Simulation summary

## monoclinic HfO2 in P21/c, W on Hf's site, net spin 1 μB at charge +1 and 2 μB at charge 0
HISS results
remark: such values missed their lab check
vertical emission energy if radiative (electron capture at charge +1): 1.60 eV
vertical photoionization energy (electron release from charge 0): 3.72 eV